Calculated properties

Au1 Ca1 Zn3 (space group Cmcm, #63), (1 1 0) surface, t_film = 20.5 Å / vdW-DF3-opt2 (remark: doubtful: it includes the strain energy of another functional's geometry) / surface energy γ: 0.89 J/m^2
Cu1 Np1 O1 P1 (space group P4/nmm, #129), (1 0 0) surface, t_film = 3.7 Å / PBEsol / surface energy γ: 1.36 J/m^2
Ca1 Ga1 Rh1 Sr1 (space group R3m, #160), (11-20) surface, t_film = 10.6 Å / r2SCAN / surface energy γ: 0.77 J/m^2
As4 Ga2 In3 P1 (space group Cm, #8), (0 1 0) surface, t_film = 8.3 Å / r²SCAN+rVV10 (remark: doubtful: it includes the strain energy of another functional's geometry) / surface energy γ: 0.74 J/m^2
GaAlSSe2 (space group Cc), (010) surface, 17.2 Å film / PBEsol+D3(BJ) (remark: doubtful: it includes the strain energy of another functional's geometry) / surface energy γ: 0.62 J/m^2
Ni1 Pd1 Te1 (space group Pnma, #62), (0 1 0) surface, t_film = 9.4 Å / TM (remark: doubtful: it includes the strain energy of another functional's geometry) / surface energy γ: 1.17 J/m^2
Ag1 Au1 Zr2 (space group P4/mmm, #123), (1 1 0) surface, t_film = 6.5 Å / WC (remark: doubtful: it includes the strain energy of another functional's geometry) / surface energy γ: 1.61 J/m^2
Au3 Ca2 Sr1 (space group P4/mmm, #123), (1 0 1) surface, t_film = 3.4 Å / rev-vdW-DF2 (remark: doubtful: it includes the strain energy of another functional's geometry) / surface energy γ: 0.91 J/m^2
Pd1 Sc2 Si2 (space group P4/mbm, #127), (1 0 0) surface, t_film = 12.6 Å / r²SCAN+D3(BJ) / surface energy γ: 1.98 J/m^2
Ni1 Sc6 Zn5 (space group Cmmm, #65), (0 1 0) surface, t_film = 13.9 Å / HISS (remark: doubtful: it includes the strain energy of another functional's geometry) / surface energy γ: 1.49 J/m^2
Mg3ZnAl3Ge2 (space group P-62m), (10-10) surface, 17.5 Å film / vdW-DF-cx (remark: doubtful: it includes the strain energy of another functional's geometry) / surface energy γ: 0.95 J/m^2
Rh2 Ta1 (space group Cmcm, #63), (0 1 0) surface, t_film = 11.9 Å / vdW-DF2 (remark: doubtful: it includes the strain energy of another functional's geometry) / surface energy γ: 1.96 J/m^2
Ca2AuGa (space group P4/mmm), (110) surface, 10.1 Å film / LDA (remark: doubtful: it includes the strain energy of another functional's geometry) / surface energy γ: 0.81 J/m^2
orthorhombic tungsten monophosphide, (1 1 0) surface, t_film = 7.0 Å / PET-OMat-S (machine-learned potential) / surface energy γ: 2.14 J/m^2
La1 Ni1 Si1 Sn1 (space group Cmcm, #63), (0 0 1) surface, t_film = 6.5 Å / MACE-MPA-0 (machine-learned potential) / surface energy γ: 0.86 J/m^2
BaCaFeN2 (space group C2/m), (010) surface, 4.9 Å film / r2SCAN (remark: not the ground state) / surface energy γ: 0.60 J/m^2
Mg3 Zr2 (space group R-3m, #166), (10-11) surface, t_film = 11.0 Å / PBEsol / surface energy γ: 1.17 J/m^2
Cl3 Li2 Tl1 (space group Immm, #71), (0 1 0) surface, t_film = 12.8 Å / r²SCAN+SOC / surface energy γ: 0.16 J/m^2
Al5 Co1 Ni1 Ru3 (space group P4mm, #99), (1 1 0) surface, t_film = 4.2 Å / LDA (remark: doubtful: it includes the strain energy of another functional's geometry) / surface energy γ: 2.77 J/m^2
Co1 Pd3 (space group P4/mmm, #123), (1 1 0) surface, t_film = 7.6 Å / PBEsol / surface energy γ: 2.03 J/m^2
ordered Ba0.5Ca0.5As (space group P-6m2, #187), (11-20) surface, t_film = 7.1 Å / PBEsol (remark: doubtful: the cells may differ in a second way, such as a distortion that only some of them made, so their differences needn't come from the stated change) / surface energy γ: 0.82 J/m^2
Sn4GeTe5 (space group I4), (100) surface, 9.8 Å film / HSE06 / surface energy γ: 0.19 J/m^2
Co4 Sn6 Y1 (space group I-42m, #121), (0 0 1) surface, t_film = 13.9 Å / r2SCAN / surface energy γ: 1.00 J/m^2
Ti2CSb (space group P63/mmc), (11-20) surface, 8.0 Å film / PET-MAD-S 1.6 (machine-learned potential) / surface energy γ: 1.87 J/m^2